1. rhombohedral Bi2Te3 [R-3m], interstitial Cl: r2SCAN+rVV10 with HSE06 band edges (remark: a lower state may be missing; spin-orbit coupling matters here, and is left out; this method missed its lab check) transition level above valence band (+1/-1) 0.38 eV, transition level below conduction band (+1/-1) 0.46 eV
2. diamond-cubic germanium [Fd-3m], sulfur at a substitutional site (S_Ge): DD-RSH-CAM (remark: an unsure finite-size correction; spin-orbit coupling matters here, and is left out; a charge may not be stable; this method missed its lab check) transition level above valence band (+2/+1) 0.09 eV, transition level below conduction band (+2/+1) 0.62 eV, transition level above valence band (0/-2) 0.69 eV, transition level below conduction band (0/-2) 0.02 eV; vs measured: Ge (Fd-3m): defect level below the conduction band = 280 meV (for S, substitutional double donor, neutral state D0 (0/+)), defect level below the conduction band = 590 meV, or 0.59 eV (for S, substitutional double donor, singly ionised state D+ (+/++))
3. C [Fd-3m], Mg on C's site, in its lowest form at each charge: DD-r2SCAN transition level above valence band (-1/-2) 3.10 eV, pressure coefficient of the transition level's height above the valence band (-1/-2) 2 meV/GPa, pressure coefficient of the transition level's depth below the conduction band (-1/-2) 3 meV/GPa
4. Pb on Se's site in free-standing monolayer 2H-WSe2: dielectric-dependent range-separated hybrid r2SCAN (remark: such values missed their lab check) transition level above valence band (-1/-2) 2.62 eV, transition level below conduction band (-1/-2) -0.04 eV, transition level relative to the vacuum level (-1/-2) -3.15 eV
5. alpha-GeTe [R3m], Y on Ge's site: r2SCAN+rVV10 with HSE06 band edges + a hydrogenic model with r2SCAN's band mass (remark: spin-orbit coupling matters here, and is left out; this method missed its lab check) transition level above valence band (+1/0) 0.72 eV, transition level below conduction band (+1/0) 0.00 eV
6. zinc-blende SiGe [F-43m], hydrogen-vacancy pair (H_i–V_Si), atomically ordered alloy, global-minimum geometry for each charge state q: HSE06 (remark: not checked against measurements) transition level above valence band (+1/0) 0.14 eV, pressure coefficient of the transition level's height above the valence band (+1/0) -27 meV/GPa, pressure coefficient of the transition level's depth below the conduction band (+1/0) 10 meV/GPa
7. interstitial Zn in a-SiCN:H with 39 at.% H, cell average, taking the minimum-energy configuration from each cell: DD-PBE0 on r2SCAN geometries (remark: not checked against measurements; the glass is a bond-switching model) transition level above valence band (+2/0) 1.95 eV
8. bixbyite In2O3 [Ia-3], vanadium (V, which isn't a vacancy) on In's site, on the In site with 6 O neighbours at a mean 2.19 Å, net spin 1 μB at charge +1 and 2 μB at charge 0: DD-r2SCAN transition level above valence band (+1/0) 2.51 eV, transition level below conduction band (+1/0) 1.01 eV
9. nitrogen incorporated in place of oxygen in an amorphous oxide of In, Ga and Zn in the atomic ratio 5:1:3, at the oxygen site bound to zinc at 1.90 and 2.10 Å and to indium at 2.11 and 2.15 Å prior to defect formation: HSE06 (relaxed in HSE06) (remark: a learned potential made the glass; not checked against measurements, and a related check on crystals missed; one site in one model) transition level above valence band (+1/-1) 1.54 eV
10. hexagonal gallium mononitride, palladium at the gallium position (Pd_Ga), minimum-energy configuration at every charge state: r2SCAN (remark: not checked against measurements) transition level above valence band (0/-1) 1.71 eV, pressure coefficient of the transition level's height above the valence band (0/-1) 6 meV/GPa, pressure coefficient of the transition level's depth below the conduction band (0/-1) 29 meV/GPa
11. α-molybdenum(IV) telluride, yttrium at the molybdenum position (Y_Mo): HSE06 (remark: the carriers may be the host's own; not checked against measurements) transition level above valence band (0/-1) 0.41 eV, transition level below conduction band (0/-1) 0.80 eV, transition level above valence band (-1/-2) 0.75 eV, transition level below conduction band (-1/-2) 0.46 eV
12. β-Si3N4 [P63/m], Re on Si's site, net spin 0 μB at charge -1 and 1 μB at charge -2, in a metastable form at charge -1: DD-r2SCAN (remark: one charge is never the lowest (negative U)) transition level above valence band (-1/-2) 3.03 eV, transition level below conduction band (-1/-2) 3.92 eV